Crystal, Symmetry, Case, Method, Remark, Result
Sn5Pb4Si3, P3m1, +3% biaxial strain in the (11-20) plane, BEEF-vdW, -, "near-Fermi-level density of states (DOS, window half-width ≈ 0.4 eV) 0.285 states/eV per atom"
Cu2Cr3TaS8, R-3m, spins parallel, DFT-r2SCAN, -, "near-Fermi-level density of states (DOS, window half-width ≈ 0.4 eV) 0.117 states/eV per atom; spin polarization near the Fermi level 17.29 %; largest local magnetic moment (spin contribution) 2.748 μB"
Zr3Pb3C4Ge2, Pmm2, -, DFT-PBEsol, -, "near-Fermi-level density of states (DOS, window half-width ≈ 0.4 eV) 0.465 states/eV per atom"
SrAg₂IrF₈, P2/m, in the BaAg₂IrF₈ lattice, DFT (LDA), -, "near-Fermi-level density of states (DOS, window half-width ≈ 0.4 eV) 0.573 states/eV per atom"
Mg2Ge2P3As, Amm2, P1 order with 50% unlike pairs, r2SCAN+SOC, -, "near-Fermi-level density of states (DOS, window half-width ≈ 0.4 eV) 0.172 states/eV per atom"
Hf₃Zr₂VN₆, P3m1, -, rSCAN, -, "near-Fermi-level density of states (DOS, window half-width ≈ 0.4 eV) 0.407 states/eV per atom"
SnTiVN₄, Cmc2₁, -, HISS, -, "near-Fermi-level density of states (DOS, window half-width ≈ 0.4 eV) 0.108 states/eV per atom"
LiNi₅, R32, magnetic moments reversed on every other (101̄0) plane, DFT-PBEsol, -, "near-Fermi-level density of states (DOS, window half-width ≈ 0.4 eV) 1.942 states/eV per atom; largest local magnetic moment (spin contribution) 0.139 μB; ΔE relative to the ferromagnetic (FM) start 34.30 meV per Ni atom"
Ir₄Rh₄Zn₄Al₃Ga, P4̄2m, -, DFT-PBEsol, doubtful, "near-Fermi-level density of states (DOS, window half-width ≈ 0.4 eV) 0.313 states/eV per atom"
CuAl₄MnSe₈, R3m, -, r2SCAN+rVV10, -, "near-Fermi-level density of states (DOS, window half-width ≈ 0.4 eV) 0.145 states/eV per atom; spin polarization near the Fermi level 94.61 %; largest local magnetic moment (spin contribution) 4.064 μB"
CuCr₅Se₈, F4̄3m, +2.4% biaxial (001) strain at constant perpendicular cell length, WC, -, "near-Fermi-level density of states (DOS, window half-width ≈ 0.4 eV) 0.322 states/eV per atom; spin polarization near the Fermi level 90.18 %; largest local magnetic moment (spin contribution) 3.552 μB"
Mg2Mo4NiRh5, I4/mmm, -1% biaxial strain in the (001) plane, GAM, -, "near-Fermi-level density of states (DOS, window half-width ≈ 0.4 eV) 0.704 states/eV per atom"